DFT results

Calculations on N at the Σ5 (210)[001] symmetric tilt grain boundary of Rh (fcc) (1.24 solute atoms per nm²) with DFT-r2SCAN (remark: this method missed its lab check) yield a min. E_seg, E(most stable segregation site) − E(most stable site in bulk Rh) of -1.19 eV.